DFT results

Compound & Symmetry & Method & Result & experiment \\
\hline
Mg2AgGa2 & C2/m & r2SCAN & Ag 4d electron count per atom (filled states) 9.8; silver 4d band centre (filled states only, Fermi level at zero) -5.65 eV; Ga 4s electron count per atom (filled states) 1.4; gallium 4s band centre (filled states only, Fermi level at zero) -6.52 eV; Ga 4p electron count per atom (filled states) 3.0; gallium 4p band centre (filled states only, Fermi level at zero) -3.03 eV & - \\
Ba$_2$InS$_5$Sm & Cmc2$_1$, #36 & r2SCAN+rVV10 & S 3p electron count per atom (filled states) 5.0; mean energy of the filled sulfur 3p states measured from the valence band edge -1.44 eV & - \\
tetragonal HoCu₂Si₂ & I4/mmm, no. 139 & r2SCAN & volume-specific absorption cross-section σ$_{abs}$/V of a small sphere in H₂O (400–700 nm) 15 μm²/μm³; volume-specific absorption cross-section σ$_{abs}$/V of a small sphere in H₂O (700–1350 nm) 6.4 μm²/μm³ & - \\
BaMg6Ag2 & P4/mmm & r2SCAN & imaginary dielectric function ε$_2$ (interband only) at 3 eV 3.3; imaginary dielectric function ε$_2$ (interband only) at 5 eV 1.4 & - \\
BaLaCo4P4 & P4/mmm & r2SCAN & max. atomic-sphere spin moment m$_s$ 0.69 μB & - \\
BaBr$_2$H$_6$N$_2$ & R$\bar{3}$m, #166 & r2SCAN+rVV10 & average electron effective mass 0.36 m_0 & - \\
C$_{10}$H$_8$ClMnN$_3$O$_2$ & P$\bar{1}$, #2 & r2SCAN+rVV10 & volume 10.7 Å3/atom & - \\
La$_2$O$_5$SrZn & I4/mcm, #140 & r2SCAN & E$_{hull}$ 36 meV atom⁻¹; energy of cohesion 5.86 eV/atom; ρ 6.36 g/cc & - \\
As$_2$CuLa & I4/mmm, #139 & r2SCAN & volume 20.8 Å3/atom & - \\
ordered SrNi$_2$Sb$_{1.5}$As$_{0.5}$ & P$\bar{4}$m2, #115 & r2SCAN & imaginary dielectric function ε$_2$ (interband only) at 0.5 eV 67; imaginary dielectric function ε$_2$ (interband only) at 0.75 eV 43; imaginary dielectric function ε$_2$ (interband only) at 1 eV 25; imaginary dielectric function ε$_2$ (interband only) at 1.25 eV 16; imaginary dielectric function ε$_2$ (interband only) at 1.5 eV 12; imaginary dielectric function ε$_2$ (interband only) at 2 eV 8.5 & - \\
Ba$_8$CuO$_{24}$W$_3$Y$_4$ & I4/mmm, #139 & r2SCAN & energy separation to the next valence band of the same spin 0.53 eV & - \\
FNdTe & P4/nmm, #129 & r2SCAN & average net Bader charge per Nd atom 1.98 e; average net Bader charge per Te atom -1.11 e; average net Bader charge per F atom -0.87 e & - \\
N$_4$PaPuZr$_2$ & P2/m, #10 & HSE06 & computed band-gap energy 0.00 eV & - \\
Bi$_2$CrInO$_6$ & P2$_1$/c, #14 & r2SCAN+U & formation energy -1.72 eV/atom & - \\
CaMg$_2$O$_7$Ti$_2$ & Imm2, #44 & r2SCAN & Ti 3d electron count per atom (filled states) 2.0; mean energy of the filled titanium 3d states measured from the valence band edge -3.38 eV; O 2p electron count per atom (filled states) 5.1; mean energy of the filled oxygen 2p states measured from the valence band edge -2.53 eV & - \\
Fe3Ni12Zn & P4/mmm & r2SCAN & volume 10.9 Å3/atom & - \\
Cu$_2$ScZr & Pm, #6 & r2SCAN & bulk modulus 102 GPa & - \\
Ga$_3$Ir$_4$La$_2$Sb & P$\bar{4}$m2, #115 & r2SCAN & La 5d PDOS at E$_F$ (states/eV/La atom) 0.50; La 4f PDOS at E$_F$ (states/eV/La atom) 0.078; Ir 5d PDOS at E$_F$ (states/eV/Ir atom) 0.36; Ga 4s PDOS at E$_F$ (states/eV/Ga atom) 0.048; Ga 4p PDOS at E$_F$ (states/eV/Ga atom) 0.24; Sb 5s PDOS at E$_F$ (states/eV/Sb atom) 0.019 & - \\
CoLi$_2$O$_4$Sn & P2/m, #10 & HSE06 & computed band-gap energy 3.44 eV & - \\
AuBaZn & Immm, #71 & r2SCAN & spectral width of the indefinite-permittivity range 0.00 eV; avg. Im ε$_{inter}$ for λ from 800 to 2500 nm 28 & - \\
Pt$_3$S$_6$SnTl$_2$ & P$\bar{3}$m1, #164 & r2SCAN & volume 23.6 Å3/atom & - \\
InNbRh$_2$ & Fm$\bar{3}$m, #225 & r2SCAN & imaginary dielectric function ε$_2$ (interband only) at 3 eV 33; imaginary dielectric function ε$_2$ (interband only) at 5 eV 10 & - \\
PdRu$_2$Sc$_3$Sn$_3$ & P$\bar{6}$2m, #189 & r2SCAN & formation energy -0.66 eV/atom & - \\
Ti2Pt3Si4 & Cmce & r2SCAN & computed band-gap energy 0.00 eV & - \\
GaNd$_3$NiS$_7$ & P6$_3$, #173 & r2SCAN & density-of-states mass of conduction electrons 5.6 m_0; effective DOS N$_c$ (T = 300 K) 3.4e+20 cm⁻³; energy separation to the next conduction band of the same spin 0.00 eV; hole mass 2.6 m_0; hole density-of-states effective mass 6.9 m_0; hole effective density of states (Nv) at 300 K 4.6e+20 cm⁻³ & - \\
Ca$_2$GaZn & P4/mmm, #123 & r2SCAN & lightness (L*) 80; a* (CIELAB colour) 5; colour coordinate b* 0.00; C* 5 & - \\
AlCTi$_3$ & Cmcm, #63 & r2SCAN & EFG tensor eigenvalue V$_{zz}$ for Al 3.01 ×10²¹ V/m²; electric field gradient asymmetry η at the aluminum nucleus 0.62; magnitude of the Al quadrupole coupling constant 10.7 MHz; highest Al NQR frequency 3.01 MHz; EFG tensor eigenvalue V$_{zz}$ for C 0.46 ×10²¹ V/m²; electric field gradient asymmetry η at the carbon nucleus 0.55 & - \\
scacchite (Cl$_2$Mn) & R$\bar{3}$m, #166 & r2SCAN+U+rVV10 & shear modulus μ 13.0 GPa; Young's modulus E 33.1 GPa; Poisson's ratio ν 0.27; ρ 3.05 g/cc; bulk modulus 21.1 GPa; universal anisotropy index (5G_V/G$_R$ + K$_V$/K$_R$ − 6) 2.6 & density 2.98 g/cm³ (given as specific gravity), bulk modulus 17.8 GPa \\
F$_4$InZn & P1, #1 & r2SCAN & dE_g/dP 59.5 meV/GPa; computed hydrostatic deformation potential of the gap (dE_g/dlnV) -4.54 eV; computed change in the smallest direct energy gap per unit volumetric strain -3.73 eV; bulk modulus 76.3 GPa & - \\
La2NiPdZn4 & Amm2 & r2SCAN & magnitude of the Pd quadrupole coupling constant 301 MHz; highest Pd NQR frequency 89.1 MHz & - \\
Br$_9$Cs$_3$Pu$_2$Sr & P$\bar{3}$m1, #164 & r2SCAN+rVV10 & nearest-neighbour Pu–Br distance 2.93 angstrom; nearest-neighbour Sr–Br distance 2.95 angstrom; nearest-neighbour Cs–Br distance 4.12 angstrom & - \\
Dy$_{3}$CoGaS$_{7}$ & No. 173 & r2SCAN & ρ 5.72 g/cc & - \\